First-principles data

Hf3V2C3N2 in I4/mmm by PBEsol -> mass per unit volume 10.89 g/cm³, avg. NN distance rNN 2.100 Å, lattice constant a 3.113 Å, c 22.08 Å, mean V-site bond distance (CN = 6) 2.169 Å
SbNiF6 in R-3 by PBEsol -> N(E) within ~0.2 eV of EF 0.265 states/eV per atom, electron spin polarization in an energy window around EF -76.35 %, highest spin magnetic moment among all atomic sites 1.416 μB
Co2Cu in P-3m1 by PBEsol -> mass per unit volume 9.379 g/cm³, avg. NN distance rNN 2.411 Å, lattice constant a 2.465 Å, c 6.104 Å, mean Cu-site bond distance (CN = 12) 2.499 Å
Ru7Ga3 in C2/m by HSE06 -> formation energy -0.09 eV/atom
Ta2NiAs in P21/m, biaxial ε∥ = -1%, (100) plane by r2SCAN -> cell volume per atom 15.1 Å³/atom
Cs3SO4Br in P-43m by PBEsol -> electron effective mass 0.46 mₑ
Ta4SnC2As in P-6m2 by HSE06 -> formation energy -0.59 eV/atom
Zr3Fe2Cu in Cmmm by r2SCAN -> lattice constant a 4.542 Å, b 13.58 Å, c 3.154 Å, mass per unit volume 7.663 g/cm³, avg. NN distance rNN 2.730 Å, minimum first-shell coordination distance d_min of Cu 2.765 Å
Ba2SrFe3O9 in P-3m1 by r2SCAN -> magnetic moment 0.80 Bohr magnetons per atom
Ca3Lu3As2PS3 in Cm by HSE06 (remark: doubtful) -> electron effective mass 0.29 mₑ
WRu3CoSi5 in P4mm by r2SCAN -> lattice constant a 2.911 Å, c 14.51 Å, mass per unit volume 9.265 g/cm³, avg. NN distance rNN 2.501 Å, minimum first-shell coordination distance d_min of Ru 2.516 Å, maximum first-shell bond length around ruthenium 3.063 Å
Sc2BC2 in I4/mmm by PBEsol -> N(E) within ~0.2 eV of EF 0.366 states/eV per atom